Task: estimate the r2SCAN+rVV10 result for the etch step (*Ge)GeCl3 + Cl(g) → *Ge• + GeCl4(g) (Cl• breaking the last Ge-Ge back bond; once the site has reacted with 2 Cl2) on Cl-terminated Si0.5Ge0.5(100)-(2×1) surface with one Cl per dimer atom (Ge centre initially coordinated by Cl at 2.17, 2.17 and 2.18 Å and by Ge at 2.57 Å, 1.22 nm² supercell) (remark: this method missed its lab check on barriers; a lower path may exist; includes the strain of a crowded layer; one random arrangement of the alloy; semilocal DFT tends to lower or remove radicals' barriers; without the halogen atom's spin-orbit coupling).
Answer: relative energy of the transition state, with the separated reactants as zero 0.03 eV

Q: What does transition-state theory on r2SCAN+rVV10 give for the reaction O-H* + CoCp2 → O-Co(C5H5)* + CpH (CoCp2 = bis(cyclopentadienyl)cobalt) on non-crystalline SiO2 with 4.1 surface OH groups per square nanometer (at a gas pressure of 10 Pa, in a 1.45 nm² simulation cell) (remark: not checked against measurements; its electronic state is in doubt; one patch of a glass that a learned potential made; other bonds change too; the slab has a lower form)?
A: The Arrhenius activation energy of the gaseous product's desorption step, 250 °C is 1.06 eV, the log10 of the product desorption prefactor in s⁻¹ (250 °C) is 18.7 and the common logarithm of k_des in s⁻¹ for the volatile product at 250 °C is 8.4.